- cubic AgInSn in F-43m, cubic: PBE lowest Γ-point phonon frequency excluding acoustic modes (imaginary reported as negative) 63.48 cm⁻¹
- hexagonal Ge<sub>3</sub>Si in P6<sub>3</sub>mc, hexagonal, +3% shear strain between [0001] and [1-100]: PBEsol lowest Γ-point phonon frequency excluding acoustic modes (imaginary reported as negative) 49.66 cm⁻¹
- orthorhombic Ti<sub>2</sub>N<sub>2</sub>O in Cmc2<sub>1</sub>, orthorhombic: MACE-MPA-0 (machine-learned potential) lowest Γ-point phonon frequency excluding acoustic modes (imaginary reported as negative) 79.64 cm⁻¹
- monoclinic Pb<sub>2</sub>GeSiO<sub>8</sub> in C2/m, monoclinic: PET-MAD-S 1.6 (machine-learned potential) lowest Γ-point phonon frequency excluding acoustic modes (imaginary reported as negative) 75.38 cm⁻¹
- Zn7S6Se in Imm2: Stillinger-Weber (force field) lowest Γ-point phonon frequency excluding acoustic modes (imaginary reported as negative) 49.01 cm⁻¹
- cuprite (Cu<sub>2</sub>O), -3% uniaxial strain along [111]: rigid-ion Morse (force field) lowest Γ-point phonon frequency excluding acoustic modes (imaginary reported as negative) -49.96 cm⁻¹
- In3NP2 in P3m1: PBEsol lowest Γ-point phonon frequency excluding acoustic modes (imaginary reported as negative) 44.66 cm⁻¹
- ferroelectric LiTaO3 in R3c: LDA lowest Γ-point phonon frequency excluding acoustic modes (imaginary reported as negative) 146.2 cm⁻¹
- hexagonal WMoS<sub>2</sub>Te<sub>2</sub> in P-6m2, hexagonal, +1.5% shear strain between [11-20] and [0001]: r²SCAN+rVV10 lowest Γ-point phonon frequency excluding acoustic modes (imaginary reported as negative) 23.70 cm⁻¹
- tetragonal WO<sub>2</sub> in P4<sub>2</sub>/mnm, tetragonal, on the lattice of SnO2: PET-MAD-S 1.6 (machine-learned potential) lowest Γ-point phonon frequency excluding acoustic modes (imaginary reported as negative) -201.2 cm⁻¹
- cubic MgTiO<sub>3</sub> in Pm-3m, cubic: r²SCAN lowest Γ-point phonon frequency excluding acoustic modes (imaginary reported as negative) -257.3 cm⁻¹
- K2PbBrF6 in Fm-3m: PET-MAD-S 1.6 (machine-learned potential) lowest Γ-point phonon frequency excluding acoustic modes (imaginary reported as negative) -108.2 cm⁻¹